Simulation summary

Crystal & System & Theory & Mixing energy relative to isostructural ZrSnSe$_4$ and HfSnSe$_4$ sheets [meV per atom] \\
\hline
ordered Hf$_{0.5}$Zr$_{0.5}$SnSe$_4$ & two-dimensional crystal & r2SCAN & 0.109 \\